DFT results

beta-Ga2O3 (C2/m), S on O's site, on the O site with 3 Ga neighbours at a mean 1.91 Å, net spin 1 μB at charge +1 and 0 μB at charge 0; HSE (remark: one charge is never the lowest (negative U); the host also self-traps holes; such energies were too low in their lab check); vertical emission energy if radiative (hole capture at charge 0) 0.16 eV; vertical photoionization energy (hole release from charge +1) 2.23 eV
monoclinic ZrO$_{2}$, Se dopant on an O site (Se$_{\mathrm{O}}$), O site with 4 Zr ligands, mean bond length 2.21 Å, net spin moment 0 μB when the charge is +4 and 1 μB when it is +3, metastable geometry at charge +3; HSE (remark: it has rearranged away from the named sites; one charge is never the lowest (negative U); the host also self-traps holes; such energies were too low in their lab check); vertical emission energy if radiative (hole capture at charge +3) 0.68 eV; vertical photoionization energy (hole release from charge +4) 4.65 eV